{"formula": "TaPtSi", "sg": "P-62m", "xc": "PBE", "net magnetic moment μ [μB per atom]": 0.00}
{"formula": "SmAu2In", "sg": "Fm-3m", "xc": "r2SCAN", "mass per unit volume [g/cm³]": 12.61, "D(EF) [per eV per atom]": 0.38}
{"formula": "CaYH5", "sg": "P4/mmm", "xc": "r2SCANh", "theoretical band gap [eV]": 0.00}
{"formula": "V2Rh4GeAs", "sg": "P4/mmm", "xc": "PBE", "mass per unit volume [g/cm³]": 9.80, "energy relative to competing phases [meV/atom]": 56, "cohesive energy of the solid [eV/atom]": 5.46, "D(EF) [per eV per atom]": 0.81}
{"formula": "Tl2OsBr6", "sg": "I4/mmm", "xc": "r2SCAN+rVV10", "mass per unit volume [g/cm³]": 6.79, "energy relative to competing phases [meV/atom]": -34, "cohesive energy of the solid [eV/atom]": 3.06}
{"formula": "TlLuSe2", "sg": "R-3m", "xc": "vdW-DF-cx", "formation enthalpy [eV/atom]": -1.33}
{"formula": "BeMnO3", "sg": "Fddd", "xc": "r2SCAN+U", "ferromagnetic stabilization energy relative to the lowest competing magnetic order [meV per magnetic atom]": -17.6}
{"formula": "La3Pt2Ge5", "sg": "Cmcm", "xc": "r2SCAN", "mass per unit volume [g/cm³]": 8.65, "energy relative to competing phases [meV/atom]": 19, "cohesive energy of the solid [eV/atom]": 5.27, "D(EF) [per eV per atom]": 0.42}
{"formula": "GdLuPd2", "sg": "Fm-3m", "xc": "r2SCAN", "G [GPa]": 32.2, "elastic modulus [GPa]": 87}
{"formula": "Re2Pd", "sg": "P-3m1", "case": "no spin", "xc": "r2SCAN", "volume [Å3/atom]": 14.8}
{"formula": "trigonal antimony(III) iodide", "xc": "r2SCAN+rVV10", "mass per unit volume [g/cm³]": 5.07, "energy relative to competing phases [meV/atom]": -128, "cohesive energy of the solid [eV/atom]": 2.16, "lab value": "density 4.92 g/cm³ (rhombohedral, 298 K), cohesive energy 1.73 eV per atom (heats of formation)"}
{"formula": "CdNiF4", "sg": "P-421m", "xc": "r2SCAN+U", "mass per unit volume [g/cm³]": 5.23}